* V3In2Sn5 (Pmc21), no spin: r2SCAN enthalpy of formation 0.02 eV/atom